crystal & space group & method & remark & energy of mixing from SrTaNO2 and BaTaNO2 in the Ima2 structure [meV/atom] \\
\hline
BaN$_2$O$_4$SrTa$_2$ & No. 8 & r2SCAN meta-GGA & doubtful: the cell and its end members may not have kept one structure & 8.941 \\